Calculated properties

calcium manganese americium oxide Ca3Mn2AmO8 in P4mm by r²SCAN+U -> spontaneous magnetization 0.41 T, spin polarisation at the Fermi level 71 %
Na2LiNpBr6 in R3 by r²SCAN+U -> spontaneous magnetization 0.15 T